| Crystal | Case | Functional | Remark | Mean energy of the lowest Ti d level in the conduction band above the valence band edge [eV] | Lowest Ti d level in the CB, bottom relative to E<sub>VBM</sub> [eV] | top of the lowest resonant Ti d band in the CB, measured from the VBM [eV] | Percent occupancy of the lowest Ti d resonant level in the conduction band [%] | Fraction on Ti of the lowest Ti d level in the conduction band [%] |
|---|---|---|---|---|---|---|---|---|
| rutile GeO<sub>2</sub>:Ti (P42/mnm) with Ti_Ge on 6.25% of Ge sites, 2.2×10²¹ cm⁻³ | without spin-orbit coupling, periodic arrangement of neutral dopant atoms, undoped bulk r2SCAN cell dimensions | LAK on r2SCAN geometries | not checked against measurements | 3.56 | 3.43 | 3.65 | 0.0 | 85 |